DFT results

Within r2SCAN meta-GGA, AcMgON [Pca21, No. 29] is found to have a zz component of the Mg electric-field-gradient tensor in its principal axis system of -0.97 ×10²¹ V/m², a η_Q(Mg) of 0.99, a magnitude of e²qQ/h at the Mg site of 4.65 MHz, a highest Mg NQR frequency of 1.23 MHz, a zz component of the Ac electric-field-gradient tensor in its principal axis system of -33.6 ×10²¹ V/m² and a η_Q(Ac) of 0.33.

Within r2SCAN meta-GGA, Rh2Zn2Ga [P4/mbm, No. 127] is found to have a zz component of the Ga electric-field-gradient tensor in its principal axis system of 17.9 ×10²¹ V/m², a η_Q(Ga) of 0.00, a magnitude of e²qQ/h at the Ga site of 74.0 MHz and a highest Ga NQR frequency of 37.0 MHz.

Within r2SCAN meta-GGA, K2(ClF4)(HF2) [P-1, No. 2] is found to have a zz component of the K electric-field-gradient tensor in its principal axis system of 1.90 ×10²¹ V/m², a η_Q(K) of 0.09, a magnitude of e²qQ/h at the K site of 2.76 MHz, a highest K NQR frequency of 1.38 MHz, a zz component of the H electric-field-gradient tensor in its principal axis system of 0.75 ×10²¹ V/m² and a η_Q(H) of 0.18.

Within r2SCAN meta-GGA, RbFeTiS3 [Cmcm, No. 63] is found to have a zz component of the Rb electric-field-gradient tensor in its principal axis system of 4.83 ×10²¹ V/m², a η_Q(Rb) of 0.79, a magnitude of e²qQ/h at the Rb site of 15.6 MHz, a highest Rb NQR frequency of 8.57 MHz, a zz component of the Fe electric-field-gradient tensor in its principal axis system of 3.58 ×10²¹ V/m² and a η_Q(Fe) of 0.93.

Within r2SCAN meta-GGA, LaCu2Ga2 [I4/mmm, No. 139] is found to have a zz component of the La electric-field-gradient tensor in its principal axis system of 3.72 ×10²¹ V/m², a η_Q(La) of 0.00, a magnitude of e²qQ/h at the La site of 18.5 MHz, a highest La NQR frequency of 3.97 MHz, a zz component of the Cu electric-field-gradient tensor in its principal axis system of 0.49 ×10²¹ V/m² and a η_Q(Cu) of 0.00.

Within r2SCAN meta-GGA, RaLaAlO4 [P212121, No. 19] is found to have a zz component of the Al electric-field-gradient tensor in its principal axis system of -1.43 ×10²¹ V/m², a η_Q(Al) of 0.97, a magnitude of e²qQ/h at the Al site of 5.07 MHz and a highest Al NQR frequency of 1.35 MHz.

AgPbZnCl5 [C2/c, No. 15] was studied in r2SCAN+rVV10, where its zz component of the Ag electric-field-gradient tensor in its principal axis system equals 9.56 ×10²¹ V/m², its η_Q(Ag) equals 0.99, its zz component of the Pb electric-field-gradient tensor in its principal axis system equals 13.1 ×10²¹ V/m², its η_Q(Pb) equals 0.64, its zz component of the Zn electric-field-gradient tensor in its principal axis system equals 1.94 ×10²¹ V/m² and its η_Q(Zn) equals 0.01.

PtHI [Ama2, No. 40] was studied in r2SCAN+rVV10, where its zz component of the H electric-field-gradient tensor in its principal axis system equals -0.76 ×10²¹ V/m², its η_Q(H) equals 0.56, its magnitude of e²qQ/h at the H site equals 0.053 MHz, its highest H NQR frequency equals 0.047 MHz, its zz component of the I electric-field-gradient tensor in its principal axis system equals -54.2 ×10²¹ V/m² and its η_Q(I) equals 0.38.

Within r2SCAN meta-GGA, ScZr4Ni5Sn5 [R3m, No. 160] is found to have a zz component of the Sc electric-field-gradient tensor in its principal axis system of -0.28 ×10²¹ V/m², a η_Q(Sc) of 0.00, a magnitude of e²qQ/h at the Sc site of 1.48 MHz and a highest Sc NQR frequency of 0.318 MHz.

Within r2SCAN+rVV10, BaSnOTe [Pnma] is found to have a zz component of the Ba electric-field-gradient tensor in its principal axis system of 6.97 ×10²¹ V/m², a η_Q(Ba) of 0.84, a magnitude of e²qQ/h at the Ba site of 39.8 MHz, a highest Ba NQR frequency of 22.1 MHz, a zz component of the Sn electric-field-gradient tensor in its principal axis system of -29.3 ×10²¹ V/m² and a η_Q(Sn) of 0.04.

KRh(SeO4)2 [R-3, No. 148] was studied in r2SCAN meta-GGA, where its zz component of the K electric-field-gradient tensor in its principal axis system equals 2.23 ×10²¹ V/m², its η_Q(K) equals 0.00, its magnitude of e²qQ/h at the K site equals 3.26 MHz, its highest K NQR frequency equals 1.63 MHz, its zz component of the Rh electric-field-gradient tensor in its principal axis system equals -3.01 ×10²¹ V/m² and its η_Q(Rh) equals 0.00.

CaMnCoGe2 [I-4m2] was studied in r2SCAN meta-GGA, where its zz component of the Ge electric-field-gradient tensor in its principal axis system equals 9.24 ×10²¹ V/m², its η_Q(Ge) equals 0.76, its magnitude of e²qQ/h at the Ge site equals 43.8 MHz and its highest Ge NQR frequency equals 6.95 MHz.

Ba3CaGa3 [P63/mmc] was studied in r2SCAN meta-GGA, where its zz component of the Ca electric-field-gradient tensor in its principal axis system equals 0.82 ×10²¹ V/m², its η_Q(Ca) equals 0.00, its magnitude of e²qQ/h at the Ca site equals 0.809 MHz and its highest Ca NQR frequency equals 0.173 MHz.

Rb2Ba6Sb5HO [I4/mcm, No. 140] was studied in r2SCAN+rVV10, where its zz component of the Rb electric-field-gradient tensor in its principal axis system equals 1.94 ×10²¹ V/m², its η_Q(Rb) equals 0.60, its magnitude of e²qQ/h at the Rb site equals 6.26 MHz, its highest Rb NQR frequency equals 3.31 MHz, its zz component of the O electric-field-gradient tensor in its principal axis system equals -0.43 ×10²¹ V/m² and its η_Q(O) equals 0.00.

Within r2SCAN meta-GGA, YSc3Ga2 [Immm, No. 71] is found to have a zz component of the Y electric-field-gradient tensor in its principal axis system of -2.35 ×10²¹ V/m² and a η_Q(Y) of 0.64.

Sc6MnZn5 [Immm] was studied in r2SCAN meta-GGA, where its zz component of the Mn electric-field-gradient tensor in its principal axis system equals -0.74 ×10²¹ V/m², its η_Q(Mn) equals 0.85, its magnitude of e²qQ/h at the Mn site equals 5.89 MHz and its highest Mn NQR frequency equals 1.60 MHz.

Gd3Mg3InGa2 [P-62m, No. 189] was studied in r2SCAN meta-GGA, where its zz component of the Ga electric-field-gradient tensor in its principal axis system equals -4.01 ×10²¹ V/m², its η_Q(Ga) equals 0.07, its magnitude of e²qQ/h at the Ga site equals 16.6 MHz and its highest Ga NQR frequency equals 8.30 MHz.

CaAcReO6 [P312, No. 149] was studied in r2SCAN meta-GGA, where its zz component of the Re electric-field-gradient tensor in its principal axis system equals 0.68 ×10²¹ V/m², its η_Q(Re) equals 0.00, its magnitude of e²qQ/h at the Re site equals 31.8 MHz, its highest Re NQR frequency equals 9.55 MHz, its zz component of the O electric-field-gradient tensor in its principal axis system equals 1.90 ×10²¹ V/m² and its η_Q(O) equals 0.21.

CaInUCl6 [P-31c, No. 163] was studied in r2SCAN+U, where its zz component of the Ca electric-field-gradient tensor in its principal axis system equals 0.30 ×10²¹ V/m², its η_Q(Ca) equals 0.00, its magnitude of e²qQ/h at the Ca site equals 0.293 MHz, its highest Ca NQR frequency equals 0.063 MHz, its zz component of the In electric-field-gradient tensor in its principal axis system equals 0.21 ×10²¹ V/m² and its η_Q(In) equals 0.00.

Within r2SCAN+U+rVV10, K2Mo2O5(C2O4)2·2H2O [P21/c, No. 14] is found to have a zz component of the K electric-field-gradient tensor in its principal axis system of 0.99 ×10²¹ V/m², a η_Q(K) of 0.78, a magnitude of e²qQ/h at the K site of 1.45 MHz, a highest K NQR frequency of 0.793 MHz, a zz component of the Mo electric-field-gradient tensor in its principal axis system of -9.61 ×10²¹ V/m² and a η_Q(Mo) of 0.81.

Within r2SCAN meta-GGA, NbSiAs [P4/nmm] is found to have a zz component of the As electric-field-gradient tensor in its principal axis system of 2.13 ×10²¹ V/m², a η_Q(As) of 0.00, a magnitude of e²qQ/h at the As site of 16.0 MHz and a highest As NQR frequency of 8.02 MHz.

Within r2SCAN meta-GGA, BaPd2S4 [P21/m, No. 11] is found to have a zz component of the Ba electric-field-gradient tensor in its principal axis system of -3.75 ×10²¹ V/m², a η_Q(Ba) of 0.02, a magnitude of e²qQ/h at the Ba site of 21.4 MHz and a highest Ba NQR frequency of 10.7 MHz.

Within r2SCAN meta-GGA, AgSnSeF [P4/nmm] is found to have a zz component of the Ag electric-field-gradient tensor in its principal axis system of -1.72 ×10²¹ V/m², a η_Q(Ag) of 0.00, a zz component of the Sn electric-field-gradient tensor in its principal axis system of 5.51 ×10²¹ V/m², a η_Q(Sn) of 0.00, a zz component of the Se electric-field-gradient tensor in its principal axis system of 8.35 ×10²¹ V/m² and a η_Q(Se) of 0.00.

ScPd2In4 [P4/mmm, No. 123] was studied in r2SCAN meta-GGA, where its zz component of the Sc electric-field-gradient tensor in its principal axis system equals 0.46 ×10²¹ V/m², its η_Q(Sc) equals 0.00, its magnitude of e²qQ/h at the Sc site equals 2.45 MHz, its highest Sc NQR frequency equals 0.526 MHz, its zz component of the In electric-field-gradient tensor in its principal axis system equals 11.8 ×10²¹ V/m² and its η_Q(In) equals 0.45.